Computed values

α-Cr was studied in PBEsol+U, where its D(E) averaged from about 0.4 eV below to about 0.4 eV above EF equals 0.682 states/eV per atom.
Within r2SCAN+SOC, a Cd-for-In substitution (CdIn) (14-fold site) in In3Sc2Sr [P4/mmm] (1 in 12) is found to have a D(E) averaged from about 0.4 eV below to about 0.4 eV above EF of 0.637 states/eV per atom.
Within r2SCAN+D3(BJ)+SOC, V3Mo [Fm-3m] is found to have a D(E) averaged from about 0.4 eV below to about 0.4 eV above EF of 1.333 states/eV per atom.
Ni2PdPtSi2 [P4mm] was studied in r2SCAN+rVV10, where its D(E) averaged from about 0.4 eV below to about 0.4 eV above EF equals 0.186 states/eV per atom.
Within r2SCAN+SOC, Ga3Pt4SiY2 [P-4m2] is found to have a D(E) averaged from about 0.4 eV below to about 0.4 eV above EF of 0.407 states/eV per atom.
Within PBEsol, neutral Fe on the Ag site (FeAg) in Ag2FePd9 [P4/mmm] (24-atom cell) is found to have a D(E) averaged from about 0.4 eV below to about 0.4 eV above EF of 0.968 states/eV per atom, an electron spin polarization in an energy window around EF of -23.61 %, a net μ_spin per cell of 13.36 μB and a maximum spin magnetic moment on a single atom of 3.325 μB.
Within PBEsol, a neutral Ag vacancy (VAg) in AgInZr2 [I4/mmm] (32-atom cell) is found to have a D(E) averaged from about 0.4 eV below to about 0.4 eV above EF of 0.955 states/eV per atom.
Neutral Sn on the Ag site (SnAg) (site 2 of 2) in Ag2SbSn [P21/m] (32-atom cell) was studied in r²SCAN, where its D(E) averaged from about 0.4 eV below to about 0.4 eV above EF equals 0.363 states/eV per atom.